Simulation summary

| compound | space group | system | method | ΔHf [eV atom⁻¹] | observed |
|---|---|---|---|---|---|
| A15 Mo3Os | Pm-3n | - | DFT-PBEsol | 0.01 | - |
| LiTa2N3 | P63/mcm, no. 193 | - | DFT-r2SCAN | -1.35 | - |
| Yb(NO3)3 | P21/c, no. 14 | - | DFT-r2SCAN | -0.93 | - |
| alpha-zirconium | P63/mmc, no. 194 | no spin | DFT-r2SCAN | 0.01 | - |
| LaAg2Bi2 | P4/nmm, no. 129 | - | DFT-r2SCAN | -0.33 | - |
| AgMg2AlTe4 | I-42m, no. 121 | - | DFT-r2SCAN | -0.74 | - |
| Cu2ZnAl | Pmm2, no. 25 | - | DFT-r2SCAN | -0.11 | - |
| VO | Pmmn | - | DFT-r2SCAN | -2.23 | VO (face-centred cubic, NaCl type, Fm-3m): formation enthalpy = -432 kJ/mol (298 K) |
| NiRhBi2 | P-3m1, no. 164 | - | DFT-r2SCAN | -0.08 | - |
| KLaO2 | R-3m | - | DFT-r2SCAN | -2.87 | - |
| MnSi15N32 | R-3, no. 148 | - | DFT-r2SCAN | -0.59 | - |
| Ca3Pd4Bi8 | Pbam | - | revTPSS | -0.55 | - |